Computed values

r2SCAN+U+rVV10 predicts that V2(OH)2BrCl (P3m1) has an electron effective mass m* of 1.20 m_0.